We ran DFT-r2SCAN on monoclinic Ca4SeS3 (P2/c, no. 13) and found that its vibrational Helmholtz free energy at 50 K is 35 meV per atom, its vibrational Helmholtz free energy at 100 K is 32 meV per atom, its vibrational Helmholtz free energy at 200 K is 17 meV per atom, its vibrational Helmholtz free energy at 298 K is -9 meV per atom, its vibrational Helmholtz free energy at 600 K is -131 meV per atom and its vibrational Helmholtz free energy at 1000 K is -351 meV per atom.
When tetragonal K3Ta(O2)4 (potassium tetraperoxotantalate) (I-42m, no. 121) is calculated with DFT-r2SCAN, the vibrational Helmholtz free energy at 50 K is 59 meV per atom, the vibrational Helmholtz free energy at 100 K is 56 meV per atom, the vibrational Helmholtz free energy at 200 K is 41 meV per atom, the vibrational Helmholtz free energy at 298 K is 18 meV per atom, the vibrational Helmholtz free energy at 600 K is -89 meV per atom and the vibrational Helmholtz free energy at 1000 K is -286 meV per atom.
We ran DFT-r2SCAN on Na4Ga3Ge3O12(BH4) sodalite and found that its vibrational Helmholtz free energy at 50 K is 95 meV per atom, its vibrational Helmholtz free energy at 100 K is 93 meV per atom, its vibrational Helmholtz free energy at 200 K is 83 meV per atom, its vibrational Helmholtz free energy at 298 K is 67 meV per atom, its vibrational Helmholtz free energy at 600 K is -15 meV per atom and its vibrational Helmholtz free energy at 1000 K is -176 meV per atom.
We ran r²SCAN+rVV10 on triclinic CsSnSe2S (P-1, no. 2) and found that its vibrational Helmholtz free energy at 50 K is 23 meV per atom, its vibrational Helmholtz free energy at 100 K is 16 meV per atom, its vibrational Helmholtz free energy at 200 K is -12 meV per atom, its vibrational Helmholtz free energy at 298 K is -51 meV per atom, its vibrational Helmholtz free energy at 600 K is -213 meV per atom and its vibrational Helmholtz free energy at 1000 K is -489 meV per atom.
We ran r²SCAN+U on NaMnSi2O6 clinopyroxene and found that its vibrational Helmholtz free energy at 50 K is 88 meV per atom, its vibrational Helmholtz free energy at 100 K is 87 meV per atom, its vibrational Helmholtz free energy at 200 K is 81 meV per atom, its vibrational Helmholtz free energy at 298 K is 68 meV per atom, its vibrational Helmholtz free energy at 600 K is -1 meV per atom and its vibrational Helmholtz free energy at 1000 K is -146 meV per atom.
We ran r²SCAN+U on tetragonal BaSrMn2O5 (P4/mmm, no. 123) and found that its vibrational Helmholtz free energy at 50 K is 56 meV per atom, its vibrational Helmholtz free energy at 100 K is 55 meV per atom, its vibrational Helmholtz free energy at 200 K is 45 meV per atom, its vibrational Helmholtz free energy at 298 K is 27 meV per atom, its vibrational Helmholtz free energy at 600 K is -68 meV per atom and its vibrational Helmholtz free energy at 1000 K is -249 meV per atom.
We ran DFT-r2SCAN on rhombohedral Ba3W2O9 (R-3c, no. 167) and found that its vibrational Helmholtz free energy at 50 K is 59 meV per atom, its vibrational Helmholtz free energy at 100 K is 56 meV per atom, its vibrational Helmholtz free energy at 200 K is 41 meV per atom, its vibrational Helmholtz free energy at 298 K is 19 meV per atom, its vibrational Helmholtz free energy at 600 K is -87 meV per atom and its vibrational Helmholtz free energy at 1000 K is -284 meV per atom.
We ran DFT-r2SCAN on tetragonal PrPS4 (I41/acd, no. 142) and found that its vibrational Helmholtz free energy at 50 K is 46 meV per atom, its vibrational Helmholtz free energy at 100 K is 43 meV per atom, its vibrational Helmholtz free energy at 200 K is 27 meV per atom, its vibrational Helmholtz free energy at 298 K is 2 meV per atom, its vibrational Helmholtz free energy at 600 K is -114 meV per atom and its vibrational Helmholtz free energy at 1000 K is -326 meV per atom.
When tetragonal Mn2ZrGe4O12 (P4/nbm, no. 125) is calculated with r²SCAN+U, the vibrational Helmholtz free energy at 50 K is 73 meV per atom, the vibrational Helmholtz free energy at 100 K is 72 meV per atom, the vibrational Helmholtz free energy at 200 K is 64 meV per atom, the vibrational Helmholtz free energy at 298 K is 49 meV per atom, the vibrational Helmholtz free energy at 600 K is -33 meV per atom and the vibrational Helmholtz free energy at 1000 K is -195 meV per atom.
We ran r²SCAN+rVV10 on rhombohedral BTe (R-3m, no. 166) and found that its vibrational Helmholtz free energy at 50 K is 65 meV per atom, its vibrational Helmholtz free energy at 100 K is 62 meV per atom, its vibrational Helmholtz free energy at 200 K is 50 meV per atom, its vibrational Helmholtz free energy at 298 K is 30 meV per atom, its vibrational Helmholtz free energy at 600 K is -68 meV per atom and its vibrational Helmholtz free energy at 1000 K is -254 meV per atom.
We ran DFT-r2SCAN on marcasite-type osmium ditelluride and found that its vibrational Helmholtz free energy at 50 K is 29 meV per atom, its vibrational Helmholtz free energy at 100 K is 25 meV per atom, its vibrational Helmholtz free energy at 200 K is 7 meV per atom, its vibrational Helmholtz free energy at 298 K is -23 meV per atom, its vibrational Helmholtz free energy at 600 K is -158 meV per atom and its vibrational Helmholtz free energy at 1000 K is -397 meV per atom.
When HgBeS2 (Pna21) is calculated with DFT-r2SCAN, the vibrational Helmholtz free energy at 50 K is 48 meV per atom, the vibrational Helmholtz free energy at 100 K is 44 meV per atom, the vibrational Helmholtz free energy at 200 K is 27 meV per atom, the vibrational Helmholtz free energy at 298 K is 2 meV per atom, the vibrational Helmholtz free energy at 600 K is -115 meV per atom and the vibrational Helmholtz free energy at 1000 K is -327 meV per atom.
When ThIrGa (P-62m) is calculated with DFT-r2SCAN, the vibrational Helmholtz free energy at 50 K is 20 meV per atom, the vibrational Helmholtz free energy at 100 K is 13 meV per atom, the vibrational Helmholtz free energy at 200 K is -13 meV per atom, the vibrational Helmholtz free energy at 298 K is -52 meV per atom, the vibrational Helmholtz free energy at 600 K is -215 meV per atom and the vibrational Helmholtz free energy at 1000 K is -491 meV per atom.
When monoclinic Sr6SeS5 (C2/m, no. 12) is calculated with r²SCAN+rVV10, the vibrational Helmholtz free energy at 50 K is 28 meV per atom, the vibrational Helmholtz free energy at 100 K is 25 meV per atom, the vibrational Helmholtz free energy at 200 K is 5 meV per atom, the vibrational Helmholtz free energy at 298 K is -26 meV per atom, the vibrational Helmholtz free energy at 600 K is -164 meV per atom and the vibrational Helmholtz free energy at 1000 K is -406 meV per atom.
When tetragonal Ba3Sc2O5Se (P4/mmm, no. 123) is calculated with DFT-r2SCAN, the vibrational Helmholtz free energy at 50 K is 46 meV per atom, the vibrational Helmholtz free energy at 100 K is 43 meV per atom, the vibrational Helmholtz free energy at 200 K is 28 meV per atom, the vibrational Helmholtz free energy at 298 K is 3 meV per atom, the vibrational Helmholtz free energy at 600 K is -112 meV per atom and the vibrational Helmholtz free energy at 1000 K is -322 meV per atom.
When orthorhombic LiMg2ReN4 (Pmn21, no. 31) is calculated with DFT-r2SCAN, the vibrational Helmholtz free energy at 50 K is 79 meV per atom, the vibrational Helmholtz free energy at 100 K is 78 meV per atom, the vibrational Helmholtz free energy at 200 K is 71 meV per atom, the vibrational Helmholtz free energy at 298 K is 58 meV per atom, the vibrational Helmholtz free energy at 600 K is -17 meV per atom and the vibrational Helmholtz free energy at 1000 K is -169 meV per atom.